DFT results

Compound, Space group, Theory, Result, expt.
Ba2GeAs2, P21/c, DFT (r2SCAN), strong-absorption onset (α = 10 μm⁻¹) 1.433 eV; reflectivity R(λ = 589 nm) 37.04 %; RI at 589 nm 3.547; optical extinction coefficient at a wavelength of 589 nm 1.363; RI at 193 nm 1.405; optical extinction coefficient at a wavelength of 193 nm 2.015, -
cesium sodium silver oxide CsNa2AgO2, Fmmm, DD-RSH-CAM, strong-absorption onset (α = 10 μm⁻¹) 5.186 eV; reflectivity R(λ = 589 nm) 8.948 %; RI at 589 nm 1.854; optical extinction coefficient at a wavelength of 589 nm 0.000; RI at 193 nm 2.413; optical extinction coefficient at a wavelength of 193 nm 0.716, -
Ag2CdSnTe2SSe, P1, mBJ, strong-absorption onset (α = 10 μm⁻¹) 1.817 eV; reflectivity R(λ = 589 nm) 24.45 %; RI at 589 nm 2.773; optical extinction coefficient at a wavelength of 589 nm 0.668; RI at 193 nm 1.807; optical extinction coefficient at a wavelength of 193 nm 1.772, -
MgTeMoO6, P21212, SOGGA11, strong-absorption onset (α = 10 μm⁻¹) 3.272 eV; reflectivity R(λ = 589 nm) 16.37 %; RI at 589 nm 2.359; optical extinction coefficient at a wavelength of 589 nm 0.000; RI at 193 nm 2.411; optical extinction coefficient at a wavelength of 193 nm 0.990, -
strontium tin sulfide Sr4SnS5, I4/m, DFT-PBEsol, strong-absorption onset (α = 10 μm⁻¹) 1.576 eV; RI at 193 nm 1.895; optical extinction coefficient at a wavelength of 193 nm 1.439, -
Cd8S6TeSe, Pm, TM, strong-absorption onset (α = 10 μm⁻¹) 2.651 eV; reflectivity R(λ = 589 nm) 21.93 %; RI at 589 nm 2.726; optical extinction coefficient at a wavelength of 589 nm 0.291; RI at 193 nm 1.975; optical extinction coefficient at a wavelength of 193 nm 1.656, -
magnesium platinum oxide MgPtO3, R3c, DFT (r2SCAN), strong-absorption onset (α = 10 μm⁻¹) 2.179 eV; reflectivity R(λ = 589 nm) 33.24 %; RI at 589 nm 3.676; optical extinction coefficient at a wavelength of 589 nm 0.398; RI at 193 nm 1.229; optical extinction coefficient at a wavelength of 193 nm 1.199, -
Zn2AlInN2O2, Pc, DFT (r2SCAN), strong-absorption onset (α = 10 μm⁻¹) 3.156 eV; reflectivity R(λ = 589 nm) 15.53 %; RI at 589 nm 2.278; RI at 193 nm 2.109; optical extinction coefficient at a wavelength of 193 nm 0.817, -
Zn2YIn3Ge2N8, C2, DFT (r2SCAN), strong-absorption onset (α = 10 μm⁻¹) 2.804 eV; reflectivity R(λ = 589 nm) 20.13 %; RI at 589 nm 2.583; optical extinction coefficient at a wavelength of 589 nm 0.311; RI at 193 nm 2.300; optical extinction coefficient at a wavelength of 193 nm 1.421, -
Ba4SnTe3S12, Pm, DFT-PBEsol, strong-absorption onset (α = 10 μm⁻¹) 1.964 eV; reflectivity R(λ = 589 nm) 35.50 %; RI at 589 nm 3.820; optical extinction coefficient at a wavelength of 589 nm 0.678; RI at 193 nm 1.737; optical extinction coefficient at a wavelength of 193 nm 1.909, -
rock-salt KBr, Fm-3m, mTASK, strong-absorption onset (α = 10 μm⁻¹) 9.857 eV; reflectivity R(λ = 589 nm) 3.139 %; RI at 589 nm 1.431; optical extinction coefficient at a wavelength of 589 nm 0.000; RI at 193 nm 1.525; optical extinction coefficient at a wavelength of 193 nm 0.000, refractive index = 1.54 (at 1550 nm)
lithium aluminum tin selenide LiAlSnSe4, Imma, hybrid DFT (HSE06), strong-absorption onset (α = 10 μm⁻¹) 3.103 eV; reflectivity R(λ = 589 nm) 23.56 %; RI at 589 nm 2.860; optical extinction coefficient at a wavelength of 589 nm 0.259; RI at 193 nm 2.418; optical extinction coefficient at a wavelength of 193 nm 2.386, -
Os2SiGe, P21, evGW0@PBEsol, strong-absorption onset (α = 10 μm⁻¹) 1.320 eV; reflectivity R(λ = 589 nm) 48.52 %; RI at 589 nm 5.115; optical extinction coefficient at a wavelength of 589 nm 1.533; RI at 193 nm 3.268; optical extinction coefficient at a wavelength of 193 nm 2.275, -
SiSbTe3, R-3, HSEsol, strong-absorption onset (α = 10 μm⁻¹) 1.506 eV; reflectivity R(λ = 589 nm) 53.72 %; RI at 589 nm 5.322; optical extinction coefficient at a wavelength of 589 nm 2.456; RI at 193 nm 1.221; optical extinction coefficient at a wavelength of 193 nm 2.259, -
Sn2PbGe2STe4, P1, DFT-PBEsol, strong-absorption onset (α = 10 μm⁻¹) 0.801 eV; reflectivity R(λ = 589 nm) 68.61 %; RI at 589 nm 3.912; optical extinction coefficient at a wavelength of 589 nm 5.072; RI at 193 nm 1.239; optical extinction coefficient at a wavelength of 193 nm 1.942, -
SnGeSe2Te2, P1, HLE16, strong-absorption onset (α = 10 μm⁻¹) 1.441 eV; reflectivity R(λ = 589 nm) 30.68 %; RI at 589 nm 2.921; optical extinction coefficient at a wavelength of 589 nm 1.216; RI at 193 nm 1.492; optical extinction coefficient at a wavelength of 193 nm 1.681, -
osmium germanide OsGe, P213, HSEsol, strong-absorption onset (α = 10 μm⁻¹) 1.411 eV; reflectivity R(λ = 589 nm) 48.77 %; RI at 589 nm 5.295; optical extinction coefficient at a wavelength of 589 nm 1.310; RI at 193 nm 3.216; optical extinction coefficient at a wavelength of 193 nm 2.471, -
perovskite KTaO3, -, DFT (r2SCAN), strong-absorption onset (α = 10 μm⁻¹) 3.449 eV; RI at 589 nm 2.338; optical extinction coefficient at a wavelength of 589 nm 0.000; RI at 193 nm 1.995, "refractive index = 2.24 (cubic, single crystal, at 623 nm)"
calcium magnesium telluride Ca2MgTe3, Immm, TASK, strong-absorption onset (α = 10 μm⁻¹) 4.211 eV; reflectivity R(λ = 589 nm) 16.66 %; RI at 589 nm 2.379; optical extinction coefficient at a wavelength of 589 nm 0.000; RI at 193 nm 2.541; optical extinction coefficient at a wavelength of 193 nm 1.869, -
TeO3, R-3c, hybrid DFT (HSE06), strong-absorption onset (α = 10 μm⁻¹) 3.958 eV; reflectivity R(λ = 589 nm) 12.55 %; RI at 589 nm 2.098; optical extinction coefficient at a wavelength of 589 nm 0.000; RI at 193 nm 1.833; optical extinction coefficient at a wavelength of 193 nm 0.751, -
cadmium tantalum niobium oxide Cd2TaNbO7, Cm, DFT-PBEsol, strong-absorption onset (α = 10 μm⁻¹) 3.688 eV; reflectivity R(λ = 589 nm) 14.00 %; RI at 589 nm 2.195; optical extinction coefficient at a wavelength of 589 nm 0.000; RI at 193 nm 2.264; optical extinction coefficient at a wavelength of 193 nm 0.928, -
SrCaNi4F12, C2/m, DFT (r2SCAN), strong-absorption onset (α = 10 μm⁻¹) 6.316 eV; reflectivity R(λ = 589 nm) 4.268 %; RI at 589 nm 1.521; optical extinction coefficient at a wavelength of 589 nm 0.000; RI at 193 nm 1.888; optical extinction coefficient at a wavelength of 193 nm 0.210, -
HfZrSi2O8, I-4m2, DFT-PBEsol, strong-absorption onset (α = 10 μm⁻¹) 5.221 eV; reflectivity R(λ = 589 nm) 12.27 %; RI at 589 nm 2.078; optical extinction coefficient at a wavelength of 589 nm 0.000; RI at 193 nm 2.639; optical extinction coefficient at a wavelength of 193 nm 0.717, -
CdAl4Sb3AsSe, Pm, B1WC, strong-absorption onset (α = 10 μm⁻¹) 2.805 eV; reflectivity R(λ = 589 nm) 31.06 %; RI at 589 nm 3.514; optical extinction coefficient at a wavelength of 589 nm 0.109; RI at 193 nm 1.301; optical extinction coefficient at a wavelength of 193 nm 2.633, -